Computed values

Calculations on C49-TiSi<sub>2</sub> (-1% uniaxial strain along [010]) with DFT-PBE yield a density of states within about 0.2 eV of the Fermi level of 0.273 states/eV per atom, an energy relative to the unstrained cell of 0.957 meV/atom and a uniaxial stress, positive in tension of -1.753 GPa.

Calculations on BiTeCl (P63mc) with r2SCAN+D3(BJ) yield a volume of 33 Å³/atom.

Calculations on Nb<sub>2</sub>SnO<sub>6</sub> (P-3m1) (at 2 GPa) with GLLB-SC (remark: doubtful) yield a mean electron effective mass of 1.67 m_e.

With PBE+D3(BJ), we obtain for Zn<sub>10</sub>SSe<sub>8</sub>Te (Cm) (-1% biaxial strain in the (001) plane) (remark: doubtful) a hole mass (harmonic mean over directions) of 0.323 m_e.